Within r²SCAN+U, orthorhombic MgFeCrO4 (space group No. 74) is found to have a bulk modulus K of 180 GPa.
Within DFT-PBEsol, Al3TiN4 (space group Pm-3m) is found to have a bulk modulus K of 267 GPa.
Within r²SCAN+rVV10, cubic ordered Hf0.75Zr0.25C (space group No. 221) is found to have a bulk modulus K of 245 GPa.
orthorhombic PdSbO4 (space group No. 65) was studied in DFT (r2SCAN), where its bulk modulus K equals 201 GPa.
monoclinic Sr2Mg13Zn4 (space group No. 12) was studied in r²SCAN+rVV10, where its bulk modulus K equals 40 GPa.
Within r²SCAN+rVV10, monoclinic K2Pb3I8 (space group No. 12) is found to have a bulk modulus K of 12 GPa.
monoclinic La2O(CN2)2 (space group No. 15) was studied in r²SCAN+rVV10, where its bulk modulus K equals 103 GPa.
triclinic Bi3SbO7 (space group No. 2) was studied in DFT (r2SCAN), where its bulk modulus K equals 83 GPa.